Simulation summary

## CrSbS3 (Pnma, #62), (001) slab, slab thickness = 18.8 Å
r2SCAN+rVV10 results
conduction band minimum below the vacuum level: 4.4 eV

## huntite CaMg3C4O12, P substitutional on O (PO) (site 2 of 3), on 1 of 24 sublattice sites
hybrid DFT (HSE06) results
unit-cell edge length a: 9.662 angstrom
cell parameter along the c axis: 8.026 angstrom
average nearest-neighbor distance at the doped site: 1.723 angstrom
relative change in volume per atom: 5.344 %

## CsK2Br3 (Immm, #71), (010) slab, slab thickness = 13.7 Å
hybrid DFT (HSE06) results
conduction band minimum below the vacuum level: 1.2 eV

## ZnSbI (Cmcm), sheet, 2 layers
HSE06+D3 results
cleavage energy Ecl: 0.1 J m⁻²

## GaPSSe3 (P1, #1), neutral vacancy on the P sublattice (VP), 36 atoms/cell
r2SCAN+D4 results
total spin moment per cell: 1 Bohr magnetons
maximum local spin moment: 0.236 Bohr magnetons

## LaIr3Pt2 (P6/mmm, #191), Ba substitutional on La (BaLa), on 1 of 6 sublattice sites
BEEF-vdW results
density of electronic states g(E) within roughly 0.4 eV on either side of the Fermi level: 0.882 states/eV per atom

## B2 VRu (Pm-3m), Mn substituting for V, 25% Mn
TM results
remark: doubtful: the cells may be in different spin or electronic states, so their differences needn't come from the stated change
density of electronic states g(E) within roughly 0.4 eV on either side of the Fermi level: 1.035 states/eV per atom

## Ba2TiRuO6 (P4/mmm, #123)
hybrid DFT (HSE06) results
density of electronic states g(E) within roughly 0.4 eV on either side of the Fermi level: 0.274 states/eV per atom

## Ca3Al2Si2 (Immm, #71), (100) slab, slab thickness = 10.2 Å
BLYP results
remark: doubtful: it includes the strain energy of another functional's geometry
surface energy: 0.9 J m⁻²

## Nb2IrAl3 (P63/mmc, #194)
DFT (r2SCAN) results
volume: 15 Å3/atom

## HfV2O6 (C2/m, #12), (110) slab, slab thickness = 12.9 Å
HISS results
VBM depth below vacuum: 7.8 eV

## Ge6SiC (P1), neutral Ge vacancy (site 6 of 6), 32-atom cell, from the pure elements
DFT (r2SCAN) results
remark: doubtful: it includes the strain energy of another functional's geometry
E_f: 1.5 eV